DFT results

crystal; space group; method; remark; excess enthalpy over a mechanical mixture of Cm IrNiCu5 and Cm IrNiAg5 [meV per atom]
IrNiCu2Ag3; Cm; r2SCAN+rVV10; doubtful: it includes the strain energy of another functional's geometry; 70.21